Calculations on NiAuAl2 in R3m with r²SCAN yield a mean atomic volume of 14.8 Å³ per atom.